First-principles data

RPBE on r2SCAN geometries predicts that Au migration by the vacancy mechanism in TaSi2 (P6222) (on Ta's site, paired with a vacancy of Ta) (remark: not checked against measurements) has a solute–vacancy binding enthalpy at 0 K (positive when the pair is bound) of 0.23 eV.

RPBE on r2SCAN geometries predicts that Mn migration by the vacancy mechanism in NiAl (Pm-3m) (on Al's site, paired with a vacancy of Al) (remark: not checked against measurements) has a solute–vacancy binding enthalpy at 0 K (positive when the pair is bound) of 0.01 eV.

r2SCAN meta-GGA gives Pt migration by the vacancy mechanism in RuAl (Pm-3m) (on Ru's site, paired with a vacancy of Ru) (remark: not checked against measurements) a solute–vacancy binding enthalpy at 0 K (positive when the pair is bound) of 0.13 eV.

PBEsol on r2SCAN geometries predicts that cobalt diffusion via vacancies in Ti (P6_3/mmc) (replacing titanium, with a titanium-site vacancy as its partner) (remark: not checked against measurements) has a solute–vacancy binding enthalpy at 0 K (positive when the pair is bound) of 0.17 eV.

r2SCAN meta-GGA gives molybdenum diffusion via vacancies in titanium nitride (TiN) (Fm-3m) (replacing titanium, with a titanium-site vacancy as its partner) (remark: not checked against measurements) a solute–vacancy binding enthalpy at 0 K (positive when the pair is bound) of 0.13 eV.

PBEsol on r2SCAN geometries gives aluminum diffusion via vacancies in titanium silicide (Ti5Si3) (P6_3/mcm) (replacing titanium, with a titanium-site vacancy as its partner) (remark: not checked against measurements) a solute–vacancy binding enthalpy at 0 K (positive when the pair is bound) of 0.23 eV.

optB86b-vdW on r2SCAN geometries gives zinc diffusion via vacancies in nickel silicide (NiSi) (Pnma) (replacing silicon, paired with a silicon vacancy, b the shortest and c the longest axis) (remark: not checked against measurements) a solute–vacancy binding enthalpy at 0 K (positive when the pair is bound) of -0.13 eV.

PBEsol on r2SCAN geometries gives Zr migration by the vacancy mechanism in CuAl2 (I4/mcm) (on Al's site, paired with a vacancy of Al) (remark: not checked against measurements) a solute–vacancy binding enthalpy at 0 K (positive when the pair is bound) of 1.29 eV.